first transition state in the aqueous cleavage of the Si-C bond of Si(OH)3-CH2Cl (a cluster model of a low-k film, as made or after a plasma) by water, 3 further explicit waters, in pure water, associative path; at this point: Si-O forms | B3LYP-D4/C-PCM | Si-C bond distance (bond to the leaving group) 1.887 angstrom | unsigned wavenumber of the imaginary mode 122 cm⁻¹ | Si-O distance (forming bond) 2.300 angstrom | angle θ between the incipient bond and the bond to the leaving group (LG) 79 degrees
first transition state in the aqueous cleavage of the Si-C bond of Si(OH)3-CH2SiH3 (a cluster model of SiC or SiCO) by HF2⁻, 6 further explicit waters, etchant at 1 mol/L, associative path; at this point: Si-F forms | B3LYP-D4/C-PCM | Si-C bond distance (bond to the leaving group) 1.858 angstrom | unsigned wavenumber of the imaginary mode 163 cm⁻¹ | Si-F distance (forming bond) 2.239 angstrom | angle θ between the incipient bond and the bond to the leaving group (LG) 85 degrees
transition state of the gas-phase reaction Hf(CH3)2Cp2 + cyclo[NHSiH2NHSiH2] → Hf(NHSiH2NHSiH2CH3)(CH3)Cp2, singlet path; second reactant: a molecular model of a silazane ring of two Si; surface modeled: silicon nitride | ωB97X-D3(BJ) | Si-C distance (forming bond) 2.38 angstrom | Mayer bond order of the incipient Si···C bond 0.41
gaseous Si(tBu)Cl2⁺, singlet, cation of: (tert-butyl)dichlorosilicon | ωB97X-D3(BJ) | Si–C interatomic distance (central atom to ligand) 1.847 angstrom | Si–Cl interatomic distance (central atom to ligand) 1.964 angstrom | ∠C–Si–Cl 122 degrees | Cl-Si-Cl bond angle 115 degrees
the intermediate in the aqueous cleavage of the Si-C bond of Si(OH)3-CH2SiH3 (a cluster model of SiC or SiCO) by acid hydrolysis with H3O⁺, 4 further explicit waters, etchant at 1 mol/L, direct path with no adduct; at this point: with the bond whole | B3LYP-D4/C-PCM | Si-C bond distance (bond to the leaving group) 2.143 angstrom
gaseous Si(tBu)F2⁻, singlet, anion of: (tert-butyl)difluorosilicon | ωB97X-D3(BJ) | Si–C interatomic distance (central atom to ligand) 1.972 angstrom | Si–F interatomic distance (central atom to ligand) 1.689 angstrom | ∠C–Si–F 97 degrees | F-Si-F bond angle 98 degrees
vapor-phase exchange reaction of Si(CH3)3(N(CH3)2) with BH3 producing SiH(CH3)2(N(CH3)2) and BH2CH3 | ωB97X-D3(BJ) | bond length r(Si–C) (reactant 1, reacting bond) 1.87 angstrom | MBO of the reacting Si–C bond in reactant 1 1.13 | Hirshfeld charge q_Si in reactant 1 0.41 e | B–H bond length (reacting bond, second reactant) 1.20 angstrom | Mayer bond order in reactant 2 of the B–H bond involved in the reaction 0.98 | Hirshfeld charge of the boron atom in the second reactant 0.18 e
gaseous Si(nPr)Cl3, name: trichloro(propyl)silane | ωB97X-D3(BJ) | Si–C interatomic distance (central atom to ligand) 1.843 angstrom | Si–Cl interatomic distance (central atom to ligand) 2.037 angstrom | ∠C–Si–Cl 111 degrees | Cl-Si-Cl bond angle 108 degrees
gaseous Si(vinyl)F2⁻, singlet, anion of: difluoro(vinyl)silicon | ωB97X-D3(BJ) | Si–C interatomic distance (central atom to ligand) 1.938 angstrom | Si–F interatomic distance (central atom to ligand) 1.688 angstrom | ∠C–Si–F 96 degrees | F-Si-F bond angle 97 degrees
intermediate in the aqueous cleavage of the Si-C bond of Si(CH2SiH3)F2-CH2SiH3 (a cluster model of SiC or SiCO) by F⁻, 3 further explicit waters, etchant at 1 mol/L, associative path; at this point: adduct | B3LYP-D4/C-PCM | Si-C bond distance (bond to the leaving group) 1.875 angstrom
activated complex of the gas-phase reaction in which Si2H6 silylates AlH(CH3)2 to yield AlH(SiH3)(CH3) and SiH3CH3, along the singlet reaction coordinate | ωB97X-D3(BJ) | Si-C distance (forming bond) 2.18 angstrom | Mayer bond order of the incipient Si···C bond 0.58
the transition state of the gas-phase ligand exchange In(CH3)3 + SiH(CH3)3 → InH(CH3)2 + Si(CH3)4, singlet path | ωB97X-D3(BJ) | Si-C distance (forming bond) 2.38 angstrom | Mayer bond order of the incipient Si···C bond 0.49
gaseous SiEtF2, name: ethyldifluorosilicon | ωB97X-D3(BJ) | Si–C interatomic distance (central atom to ligand) 1.872 angstrom | Si–F interatomic distance (central atom to ligand) 1.606 angstrom | ∠C–Si–F 108 degrees | F-Si-F bond angle 106 degrees
the first transition state in the aqueous cleavage of the Si-C bond of Si(CH2SiH3)2F-CH2SiH3 (a cluster model of SiC or SiCO) by water, 3 further explicit waters, in pure water, associative path; at this point: Si-O forms | B3LYP-D4/C-PCM | Si-C bond distance (bond to the leaving group) 1.923 angstrom | unsigned wavenumber of the imaginary mode 88 cm⁻¹ | Si-O distance (forming bond) 2.010 angstrom | angle θ between the incipient bond and the bond to the leaving group (LG) 84 degrees
the transition state of the gas-phase protolysis SiCl(CH3)3 + CH3OH → SiCl(CH3)2(OCH3) + CH4, singlet path | ωB97X-D3(BJ) | d(Si–C) of the breaking bond 2.21 angstrom | Si–C Mayer BO (bond being broken) 0.69 | d(H–O) of the breaking bond 1.10 angstrom | H–O Mayer BO (bond being broken) 0.56 | Si-O distance (forming bond) 1.82 angstrom | Mayer bond order of the incipient Si···O bond 0.71
gas-phase silylation Si(CH3)3(N(CH3)2) + Si2H6 → CH3N(CH3)Si(CH3)2SiH3 + SiH3CH3 | ωB97X-D3(BJ) | bond length r(Si–C) (reactant 1, reacting bond) 1.87 angstrom | MBO of the reacting Si–C bond in reactant 1 1.13 | Hirshfeld charge q_Si in reactant 1 0.41 e | Si-Si bond length (reacting bond, second reactant) 2.33 angstrom | order of the reacting silicon-silicon bond in the second reactant from Mayer analysis 0.95 | partial atomic charge (Hirshfeld) on the reacting silicon of the second reactant 0.2 e
gaseous SiMe3(StBu)⁺, doublet, cation of: (tert-butanethiolato)trimethylsilane | ωB97X-D3(BJ) | Si–C interatomic distance (central atom to ligand) 1.851 angstrom | Si–S interatomic distance 2.276 angstrom | smallest angle subtended at silicon by two bonded carbon atoms 114 degrees | θ_max(C–Si–C) 116 degrees | smallest angle subtended at silicon by its carbon and sulfur neighbours 98 degrees | largest angle subtended at Si by C and S 109 degrees
second transition state in the aqueous cleavage of the Si-C bond of SiF3-CH3 (a cluster model of a low-k organosilicate) by water (helped by ethylenediamine), 3 further explicit waters, etchant at 1 mol/L, associative path; at this point: Si-O forms and H transfer | B3LYP-D4/C-PCM | Si-C bond distance (bond to the leaving group) 1.910 angstrom | unsigned wavenumber of the imaginary mode 495 cm⁻¹ | Si-O distance (forming bond) 1.961 angstrom | angle θ between the incipient bond and the bond to the leaving group (LG) 176 degrees
first-order saddle point on the gas-phase ligand-exchange pathway from Ir(CH2CHCH2)(CO)3 + SiH2Cl2 to IrCl(CO)3 + SiH2ClCH2CHCH2, along the singlet reaction coordinate | ωB97X-D3(BJ) | Si-C distance (forming bond) 1.92 angstrom | Mayer bond order of the incipient Si···C bond 0.97
transition state of the gas-phase reaction Ru(EtCp)2 + SiH(NH2)3 → RuH(EtCp) + Si(NH2)3(cyclo[C(CH2CH3)CHCHCHCH]), singlet path; second reactant: a molecular model of a hydride on nitride; surface modeled: silicon nitride | ωB97X-D3(BJ) (remark: another of the model's groups binds in the highest saddle, which may lie too low) | Si-C distance (forming bond) 2.31 angstrom | Mayer bond order of the incipient Si···C bond 0.52
the product complex of the gas-phase ligand exchange AlH(CH3)2 + SiH2Cl2 → AlH(CH3)Cl + SiH2ClCH3, singlet | ωB97X-D3(BJ) | Si–C distance (bond formed in the reaction) 1.85 angstrom | Si-C Mayer bond order (bond formed by the reaction) 1.16
intermediate in the aqueous cleavage of the Si-C bond of Si(OH)3-CH2NH2 (a cluster model of a low-k film, as made or after a plasma) by OH⁻, 3 further explicit waters, etchant at 1 mol/L, associative path; at this point: adduct | B3LYP-D4/C-PCM | Si-C bond distance (bond to the leaving group) 1.982 angstrom
gaseous SiMe2F, name: fluorodimethylsilicon | ωB97X-D3(BJ) | Si–C interatomic distance (central atom to ligand) 1.871 angstrom | Si–F interatomic distance 1.620 angstrom | C-Si-C bond angle 112 degrees | ∠C–Si–F 107 degrees
activated complex of the gas-phase reaction in which Si2Cl6 silylates AlH(CH3)2 to yield AlH(SiCl3)(CH3) and SiCl3CH3, along the singlet reaction coordinate | ωB97X-D3(BJ) | Si-C distance (forming bond) 2.15 angstrom | Mayer bond order of the incipient Si···C bond 0.62